Computed values

r2SCAN on HSE06 geometries run on silicon (Si), zinc-copper pair (Zn_{Si}–Cu_{i}), charge 0, spin 1/2, about Cs symmetry, nucleus: Si with 3 Si at 2.34 to 2.36 Å, 1 Zn at 2.42 Å and 1 Cu at 2.64 Å, 3.93 Å from the atom with the most spin (remark: rough, as it's sensitive to the k-mesh; the isotropic part lacks core polarization) finished: isotropic ²⁹Si hyperfine coupling a = 7.64 MHz, axial ²⁹Si hyperfine coupling b (A∥ = a + 2b) = -0.99 MHz
r2SCAN on HSE06 geometries run on β-silicon nitride, germanium-vacancy pair (Ge_{Si}–V_{Si}), charge -1, spin 1/2, about C1 symmetry, nucleus: Si with 4 N at 1.69 to 1.74 Å, 1.69 Å from the atom with the most spin (remark: the isotropic part lacks core polarization) finished: isotropic ²⁹Si hyperfine coupling a = 25.2 MHz, axial ²⁹Si hyperfine coupling b (A∥ = a + 2b) = -2.38 MHz
r2SCAN on HSE06 geometries run on α-quartz SiO2 (space group P3221), C on O's site next to P on Si's site, charge +1, spin 1, about C1 symmetry, nucleus: Si with 3 O at 1.60 to 1.61 Å and 1 C at 1.82 Å, 1.82 Å from the atom with the most spin (remark: the isotropic part lacks core polarization) finished: isotropic ²⁹Si hyperfine coupling a = 35.7 MHz, axial ²⁹Si hyperfine coupling b (A∥ = a + 2b) = 1.56 MHz
DD-PBE0 on HSE06 geometries run on 3C-silicon carbide, boron on the carbon site (B_{C}), 3C polytype, charge +1, spin 1, about C3v symmetry, nucleus: Si with 4 C at 1.88 to 1.89 Å, 3.64 Å from the atom with the most spin, mean of 3 alike (remark: the ground state is unsure; the isotropic part lacks core polarization) finished: isotropic ²⁹Si hyperfine coupling a = 3.60 MHz, axial ²⁹Si hyperfine coupling b (A∥ = a + 2b) = -0.12 MHz